First-principles data

| Crystal | Symmetry | System | Functional | Remark | Result |
|---|---|---|---|---|---|
| Cd3Zn2S4Te | R3m | - | hybrid DFT (HSE06) | - | calculated band gap E_g 1.21 eV |
| cubic Ni₃PtN | No. 221 | - | DFT (PBEsol) | - | ν_VRH 0.369; speed of sound (longitudinal, polycrystalline) 5.449 km s⁻¹; polycrystalline transverse sound velocity 2.479 km s⁻¹; θ_D^el 379.6 K |
| tetragonal ordered Mo₀.₅W₁.₅Nb | No. 123 | - | hybrid DFT (HSE06) | - | elastic modulus C33 478.2 GPa; elastic modulus C44 96.20 GPa; ν_VRH 0.313; speed of sound (longitudinal, polycrystalline) 5.510 km s⁻¹; polycrystalline transverse sound velocity 2.874 km s⁻¹; θ_D^el 377.4 K |
| rhombohedral LuSc₂AlO₆ | No. 146 | - | DFT (PBEsol) | - | average electron effective mass 1.78 mₑ |
| RbZn4P3 | R-3m | - | PBEsol+U | - | hole effective mass m_h* harmonically averaged over directions 0.261 mₑ |
| orthorhombic ordered Ga₀.₅Al₀.₅P₀.₂₅Sb₀.₇₅ | No. 42 | - | PET-OMat-S (machine-learned potential) | - | G_Hill 31.69 GPa; Hill Young's modulus E_H 79.24 GPa; highest Gamma-point phonon wavenumber of the calculated cell 381.1 cm⁻¹; ν_VRH 0.250; empirically estimated Vickers hardness 4.786 GPa; speed of sound (longitudinal, polycrystalline) 4.622 km s⁻¹ |
| rhombohedral ordered AlP₀.₅Sb₀.₅ | No. 166 | - | BEEF-vdW | - | atomic volume 19.9 A^3/atom |
| InGa3Al2As6 | P3m1 | - | DFT (r2SCAN) | - | frequency of the lowest Γ-point optical mode (negative values denote imaginary frequencies) 36.28 cm⁻¹; average lattice thermal conductivity at 300 K 22.12 W m-1 K-1; phonon thermal conductivity κ_ph in the plane normal to c at 300 K 26.94 W m-1 K-1; κ_l,avg (300 K, no isotope scattering) 22.40 W m-1 K-1 |
| monoclinic ordered LiGaS₁.₅Se₀.₅ | No. 5 | - | PET-OMAD-S (machine-learned potential) | - | G_Hill 19.94 GPa; Hill Young's modulus E_H 51.82 GPa; ν_VRH 0.300; speed of sound (longitudinal, polycrystalline) 4.573 km s⁻¹; polycrystalline transverse sound velocity 2.446 km s⁻¹; θ_D^el 297.4 K |
| trigonal Sr₂Zn₃ | No. 164 | - | vdW-DF-cx | - | calculated band gap E_g 0.00 eV |
| tetragonal Al₆P₅As | No. 115 | +0.8% uniaxial strain along [001] | DFT (r2SCAN) | - | strain energy 0.383 meV atom⁻¹; uniaxial tensile stress (negative in compression) 0.746 GPa |
| Mo2S3Te | Pm | - | rVV10 | - | average electron effective mass 0.72 mₑ |
| CsVN2 | Fd-3m | - | DFT (PBEsol) | - | frequency of the lowest Γ-point optical mode (negative values denote imaginary frequencies) 80.87 cm⁻¹ |
| tetragonal ZrIn₂Al | No. 139 | - | hybrid DFT (HSE06) | - | calculated band gap E_g 0.00 eV |
| SrRhCoP2 | I-4m2 | - | DFT (r2SCAN) | - | crystal density 5.934 g/cm³; average nearest-neighbor distance 2.467 Å; a-axis length 3.815 Å; unit cell dimension c 11.97 Å; avg. NN distance at the Sr site (16 neighbors) 3.381 Å |
| rhombohedral Sr₂RuGa | No. 160 | +1.5% biaxial strain in the (0001) plane | DFT (PBEsol) | - | near-Fermi-level density of states (DOS, window half-width ≈ 0.2 eV) 0.844 states/eV per atom; average Fermi velocity 3.401 10⁵ m/s; strain energy 5.010 meV atom⁻¹; average of the two in-plane principal stresses (tension taken as positive) 1.565 GPa |
| rhombohedral AgGeP | No. 160 | - | PET-OMAD-S (machine-learned potential) | - | elastic modulus C44 0.63 GPa; ν_VRH 0.386 |
| orthorhombic TaAu | No. 63 | - | TM | - | atomic volume 17.2 A^3/atom |
| monoclinic MgSnN₂ (magnesium tin nitride) | No. 8 | - | SevenNet-l3i5+D3(BJ) (machine-learned potential) | without LO-TO splitting | highest phonon wavenumber at q = 0 (without LO–TO splitting) 650 cm⁻¹ |
| trigonal ordered Cs₀.₅Na₂.₅Bi | No. 156 | - | PET-MAD-S 1.6 (machine-learned potential) | - | atomic volume 37.0 A^3/atom |
| trigonal BaVBiO₆ | No. 149 | - | hybrid DFT (HSE06) | - | calculated band gap E_g 2.18 eV |
| tetragonal CuAlI₄ | No. 82 | - | hybrid DFT (HSE06) | - | calculated band gap E_g 4.00 eV |
| rhombohedral ordered Hg₀.₄Zn₀.₆Se₀.₈Te₀.₂ | No. 160 | +0.5% biaxial strain in the (0001) plane | hybrid DFT (HSE06) | - | calculated minimum vertical band gap 0.664 eV; strain energy 0.405 meV atom⁻¹; average of the two in-plane principal stresses (tension taken as positive) 0.484 GPa |
| tetragonal SrAgSeCl | No. 129 | - | DFT (PBEsol) | doubtful | mean clamped-ion dielectric constant 6.491; orientationally averaged refractive index in the long-wavelength limit 2.548 |